DFT results

With rev-vdW-DF2//r²SCAN+rVV10, we obtain for the reaction [C2H5S]* + Ru(EtCp)2 → EtCp* + [C2H5S]Ru(EtCp) (Ru(EtCp)2 = bis(ethylcyclopentadienyl)ruthenium) at a full inhibitor layer of diethyl sulfide (bound by Et2S → C2H5S* + C2H5*; 2.5 per nm²) on bare Ru(0001) surface (1.57 nm² surface unit cell) (remark: not checked against measurements) an energy change of reaction from isolated reactants to adsorbed products of 1.36 eV and an overall reaction energy, separated reactants to separated products of 2.45 eV. Calculations on CCCC(a) → 2 C2(a) over Mo(321) with r²SCAN+rVV10//rev-vdW-DF2 (remark: not checked against measurements) yield a reaction energy E_rxn, non-interacting separate adsorbates of -1.17 eV.